Calculated properties

* rhombohedral Ce$_2$H$_4$Se (space group R$\bar{3}$m, rhombohedral): r²SCAN electron DOS effective mass 5.7 m0, effective DOS N$_c$ (T = 300 K) 3.4e+20 per cm³, separation between the lowest conduction band and the next one of the same spin 0.01 eV, E$_{CBM}$(opposite spin) − E$_{CBM}$ 0.40 eV, m$_h$ 11 m0, hole density-of-states effective mass 7.2 m0
* cubic ZnCu$_6$O$_8$ (space group Fm$\bar{3}$m, cubic), neutral vacant zinc site (Va$_{\mathrm{Zn}}$), zinc-rich environment: r²SCAN (remark: ends as Cu on Zn's site beside a vacancy of Cu) defect formation energy 4.69 eV
* trigonal MgSb$_4$Te$_7$ (space group P$\bar{3}$m1, trigonal), conduction-band electrons: r²SCAN with spin–orbit coupling (remark: The undoped crystal's own electrons and holes change the coefficient by 10 μV/K or more up to 10¹⁸ per cm³ at 300 K, up to 10¹⁹ at 600 K and up to 10¹⁹ at 900 K, and the second set's often at heavier doping and lower temperature too. Those values hang on the gap, and on giving electrons and holes the same relaxation time. r2SCAN can close a real gap. HSE06 gives these bands a gap of 0.12 eV) (PF/τ)_max (300 K, abs(S) ≥ 100 μV/K) 1.3 ×10¹⁰ W/(m K² s)
* monoclinic NbCrO$_4$ (space group P2/c, monoclinic): r²SCAN with spin–orbit coupling orbital magnetic moment of chromium with spins along [0.04 0 1] -0.027 Bohr magnetons
* triclinic IrAgO$_4$ (space group P$\bar{1}$, triclinic): r²SCAN Ag quadrupolar asymmetry parameter η$_Q$ 0.62, EFG V$_{zz}$ (Ir) -7.08 ×10²¹ V/m², Ir quadrupolar asymmetry parameter η$_Q$ 0.99, abs(C$_Q$) for Ir 140 MHz, position of the highest-frequency peak in the iridium NQR spectrum 80.4 MHz
* BaSm2PtO5 (space group P4/mbm): r²SCAN hole polaron effective mass 8.1 m0
* monoclinic Sb$_2$AsS$_2$ (space group C2/m, monoclinic), conduction-band electrons: HSE06 with spin–orbit coupling (PF/τ)_max (900 K, abs(S) ≥ 100 μV/K) 59 ×10¹⁰ W/(m K² s)
* hexagonal Zn$_2$Rb$_2$AsP (space group P$\bar{6}$m2, hexagonal), vacant zinc site (Va$_{\mathrm{Zn}}$), crystallographic site 1f, x/a = 2/3, y/b = 1/3, z/c = 0.5: HSE06 E(−1/−2) - E$_{VBM}$ 1.09 eV, E$_{CBM}$ - E(−1/−2) 0.09 eV
* tetragonal AlCo$_2$Ge (space group P4/mmm, tetragonal): r²SCAN with spin–orbit coupling magnetic anisotropy energy (MAE) -0.015 meV per magnetic atom
* Ba7SeS5 (space group Cmcm): r²SCAN+rVV10 net magnetic moment μ 0.00 μ_B/atom
* tetragonal MnCu$_2$AgS$_4$ (space group I$\bar{4}$2m, tetragonal): r²SCAN with spin–orbit coupling Mn orbital moment for magnetization along the c axis 0.003 Bohr magnetons, m$_{orb}$(Ag) for M ∥ a 0.016 Bohr magnetons
* cubic NiCoTiGe (space group F$\bar{4}$3m, cubic): r²SCAN (remark: With all its spins parallel, the crystal lies 49 meV per spin above this order in r2SCAN, which is far more than in the model. So its spins don't follow the model, and none of these values can be relied on) Néel temperature T$_N$ 123 K, mean-field ordering temperature 151 K, T$_{CW}$ 11 K, spin wave (SW) bandwidth W$_{SW}$ 84 meV, maximum magnon velocity v$_{max}$ 37 km s⁻¹
* Ba2BN2F (space group Pnma), F on N's site, site 4c at 0.31 0.25 0.74: r²SCAN with HSE06 band edges classical energy barrier to non-radiative electron capture by the defect in charge state +2 0.04 eV
* tetragonal ZnCo$_2$V$_2$ (space group P4/mbm, tetragonal): r²SCAN energy difference E$_{non}$-AM − E$_{AM}$ between the most stable non-altermagnetic and altermagnetic orders 5.8 meV per magnetic atom
* SrIrIn (space group Pnma), 193Ir Mössbauer spectrum: r²SCAN Ir Mössbauer ΔE$_Q$ 1.89 mm/s, EFG V$_{zz}$ (Ir) 10.8 ×10²¹ V/m², Ir quadrupolar asymmetry parameter η$_Q$ 0.92
* orthorhombic NiCo$_5$ (space group Cmmm, orthorhombic): r²SCAN with spin–orbit coupling magnetic anisotropy constant K 0.27 MJ/m³, magnetic anisotropy energy (MAE) 0.018 meV per magnetic atom, anisotropy field B$_a$ 0.37 T, magnetic hardness parameter √(K/(μ₀M_s²)) 0.32, upper bound on (BH)_max 423 kJ/m³
* monoclinic V$_2$CaO$_6$ (space group C2/m, monoclinic), vanadium-on-calcium antisite defect: r²SCAN with HSE06 band edges E$_{CBM}$ - E(0/−1) 0.67 eV
* ZrCo (space group Pnma): r²SCAN (remark: The state that began with all its spins parallel has lost its moments, and lies 24 meV per spin above this order in r2SCAN, which is far less than parallel spins do in the model. So its spins don't follow the model, and none of these values can be relied on) T$_{CW}$ -221 K, spin wave (SW) bandwidth W$_{SW}$ 237 meV, maximum magnon velocity v$_{max}$ 61 km s⁻¹
* cubic Au$_6$MgBa$_{12}$ (space group Im$\bar{3}$, cubic): r²SCAN EFG V$_{zz}$ (Mg) 0.17 ×10²¹ V/m², Mg quadrupolar asymmetry parameter η$_Q$ 0.17
* tetragonal SrBa$_5$ (space group P4/mmm, tetragonal): r²SCAN crystal binding energy relative to isolated atoms 2.02 eV atom⁻¹, density of states at the Fermi level 0.66 per eV per atom, unrenormalized Sommerfeld coefficient γ$_0$ 9.42 mJ/(mol K²), theoretical density 3.26 g/cm3
* monoclinic Zn$_6$Au$_2$Ti (space group C2/m, monoclinic): r²SCAN EFG V$_{zz}$ (Au) 17.5 ×10²¹ V/m², Au quadrupolar asymmetry parameter η$_Q$ 0.19
* Ga(010)/MoSSe monolayer (Se side down) contact: r²SCAN+rVV10 ΔE$_{vac}$ on adding the sheet 0.785 eV
* monoclinic SnCdAsP (space group Cc, monoclinic): r²SCAN+rVV10 root-mean-square displacement of cadmium atoms along a at 298 K 0.126 angstrom, u$_{rms}$(Cd) along b at 298 K 0.126 angstrom, u$_{rms}$ of Cd along c at 298 K 0.130 angstrom, root-mean-square displacement of tin atoms along a at 298 K 0.102 angstrom, u$_{rms}$(Sn) along b at 298 K 0.103 angstrom, u$_{rms}$ of Sn along c at 298 K 0.098 angstrom
* OII-HfO$_2$, niobium at the hafnium position (Nb$_{\mathrm{Hf}}$): r²SCAN with HSE06 band edges (remark: further charges may be stable) E(+1/0) - E$_{VBM}$ 3.83 eV, E$_{CBM}$ - E(+1/0) 1.15 eV, E$_{CBM}$ - E(0/−1) 0.75 eV
* trigonal SiO2 (10-10) on hexagonal BaNiO3 (10-10): r²SCAN+rVV10 with HSE06 band edges valence band offset of the film with respect to the substrate -1.30 eV, conduction band offset of the film with respect to the substrate 3.40 eV
* orthorhombic Li$_2$Na$_2$B$_2$O$_5$ (space group Cmcm, orthorhombic), T = 300 K: r²SCAN κ$_L$ at 100 nm grain size 2.9 W m-1 K-1, thermal diffusivity of the lattice 1.1 mm²/s, heat-capacity-weighted mean anharmonic linewidth relative to frequency (%) 4.2
* cubic Zn$_4$P$_6$N$_{12}$Te (space group I$\bar{4}$3m, cubic), hole carriers: HSE06 with spin–orbit coupling 600 K Seebeck coefficient when doped to 1e+18 carriers per cubic centimeter 798 μV/K, 600 K Seebeck coefficient when doped to 1e+19 carriers per cubic centimeter 599 μV/K, 600 K Seebeck coefficient when doped to 1e+20 carriers per cubic centimeter 401 μV/K, 600 K Seebeck coefficient when doped to 1e+21 carriers per cubic centimeter 200 μV/K
* GaN–amorphous Ti$_{0.9}$Sc$_{0.1}$O$_{1.95}$ interface: r²SCAN with hybrid band edges (remark: a learned potential made the glass; this method failed a lab check: barrier for electrons) conduction band offset (CBO, the insulator relative to the semiconductor) 0.66 eV
* monoclinic IrK$_2$O$_4$ (space group C2/m, monoclinic), 193Ir Mössbauer spectrum: r²SCAN Ir Mössbauer ΔE$_Q$ 3.69 mm/s, EFG V$_{zz}$ (Ir) 23.8 ×10²¹ V/m², Ir quadrupolar asymmetry parameter η$_Q$ 0.18
* Sr2Au6GaSi (space group R-3m), 197Au Mössbauer spectrum: r²SCAN Au Mössbauer ΔE$_Q$ -2.22 mm/s, EFG V$_{zz}$ (Au) -20.5 ×10²¹ V/m², Au quadrupolar asymmetry parameter η$_Q$ 0.35
* Ba6IrF (space group R-3): r²SCAN spin polarization ratio at the Fermi level -27 %
* orthorhombic ScY$_3$O$_6$ (space group Cmc2$_1$, orthorhombic), vacant oxygen site (Va$_{\mathrm{O}}$), Wyckoff 8b, (x, y, z) = (0.16, 0.01, 0.27): DD-RSH-CAM E$_{CBM}$ - E(−1/−2) 0.28 eV